PBE0@PBE run on MgCdZn2O4 (P-42m) finished: computed bandgap energy = 3.0 eV
PBE run on Fe (I4/mmm, no. 139), -1.5% biaxial strain in the (001) plane finished: strain perpendicular to the (001) plane = 1.200 %
SevenNet-0 (machine-learned potential) run on Sm2NbVO8 (I-4, no. 82) finished: stiffness matrix element C44 = 36.28 GPa, Hill-averaged Poisson ratio = 0.366, longitudinal wave speed cL in a polycrystal = 5.361 km s⁻¹, transverse wave speed cT in a polycrystalline solid = 2.463 km s⁻¹, ΘD (elastic) = 349.7 K
PBEsol run on 2H-AlP (remark: without LO-TO splitting) finished: highest phonon wavenumber at q = 0 (without LO–TO splitting) = 433 cm^-1